Simulation summary

Within GGA-PBEsol, PtCuAl2 (I4/mmm) is found to have a lowest zone-center optical phonon frequency (negative if imaginary) of 91.72 1/cm, a phonon-limited basal-plane resistivity at room temperature of 9.811 uOhm cm, a phonon-limited resistivity along the c axis at room temperature of 10.76 uOhm cm, an electron-phonon mass enhancement parameter λ of 0.496 and an electron mean free path at room temperature of 13.59 nm.

Within GGA-PBEsol, InGa2P2Bi (Cm) is found to have a lowest zone-center optical phonon frequency (negative if imaginary) of 43.63 1/cm, a mean phonon thermal conductivity κ_ph at a temperature of 300 K of 9.925 W m⁻¹ K⁻¹ and an average κ_L at room temperature (isotopically pure) of 9.995 W m⁻¹ K⁻¹.

Within MACE-MPA-0 (machine-learned potential), TiSiC2 (P-4m2) is found to have a lowest zone-center optical phonon frequency (negative if imaginary) of 118.9 1/cm.

Within SevenNet-0 (machine-learned potential), Ga5N2As2Sb (R3m) ((0001) biaxial strain, ε = +1%) is found to have a lowest zone-center optical phonon frequency (negative if imaginary) of 29.64 1/cm.

Within GGA-PBEsol, GaS (Pnnm) is found to have a lowest zone-center optical phonon frequency (negative if imaginary) of 62.39 1/cm, an average high-frequency dielectric constant of 7.391 and a direction-averaged n(0) of 2.719. In experiments on GaS (P63/mmc), the refractive index is 2.715 (at 633 nm). In experiments on GaS (hexagonal, P63/mmc), the electronic permittivity is 5.3 (along c).

Zr3Se4TeS (Cm) was studied in r²SCAN+rVV10, where its lowest zone-center optical phonon frequency (negative if imaginary) equals 65.99 1/cm.

HPbSeCl (C2/m) (+3% biaxial strain in the (001) plane) was studied in r²SCAN+rVV10, where its lowest zone-center optical phonon frequency (negative if imaginary) equals 29.88 1/cm.

YScCu (I4mm) was studied in HSE06 hybrid DFT, where its lowest zone-center optical phonon frequency (negative if imaginary) equals 113.9 1/cm.

YSc2Al2N5 (I4/mmm) was studied in SevenNet-0 (machine-learned potential), where its lowest zone-center optical phonon frequency (negative if imaginary) equals -226.4 1/cm.

TaNbPt2 (C2/m) (+2.4% biaxial strain in the (001) plane, other dimensions held) was studied in GGA-PBEsol, where its lowest zone-center optical phonon frequency (negative if imaginary) equals 63.26 1/cm.

Within HISS, YGaO3 (R-3c) is found to have a lowest zone-center optical phonon frequency (negative if imaginary) of -114.5 1/cm.

C3Si7 (Imm2) was studied in GGA-PBEsol, where its lowest zone-center optical phonon frequency (negative if imaginary) equals -603.2 1/cm.